Simulation summary

Calculations on a defect pair of a S atom occupying a P lattice site and an In monovacancy in zinc-blende InP (F-43m) (charge 0, spin 1, about Cs symmetry, nucleus: P with 3 In at 2.52 to 2.53 Å, 3.99 Å from the atom with the most spin) with PBEsol on HSE06 geometries (remark: the ground state is unsure; the isotropic part lacks core polarization; in a test radical the isotropic part was over 25% off the all-electron value) yield a ³¹P Fermi contact hyperfine constant of 119 MHz and a ³¹P dipolar HFC A_dip (A∥ = A_iso + 2A_dip) of 13.5 MHz.

Calculations on a defect pair of a Zn atom occupying a Ga lattice site and a Zn atom occupying a Ga lattice site in cubic GaP (charge -1, spin 1/2, about C2v symmetry, nucleus: P with 4 Ga at 2.35 to 2.37 Å, 3.84 Å from the atom with the most spin, mean of 4 alike) with HSE (remark: probably depends on the cell's size; the isotropic part lacks core polarization) yield a ³¹P Fermi contact hyperfine constant of 5.06 MHz and a ³¹P dipolar HFC A_dip (A∥ = A_iso + 2A_dip) of 8.21 MHz.